Calculated properties

Q: What does r2SCAN on r2SCAN+rVV10 geometries give for the adsorbed product of the step O-Hf(C5H5)(NMe2)2* + H → O-Hf(C5H5)(NMe2)* + HNMe2 (earlier: HfCp(NMe2)3 binds at O-H and loses NMe2 as HNMe2) on silanol-terminated SiO2 (α-cristobalite, (101) face) with 4.9 single ≡Si–OH sites per nm² (coverage 0.61 per nm²) (remark: the product may have lower forms)?
A: The change in vacuum level on adsorption (after minus before) is -0.21 eV.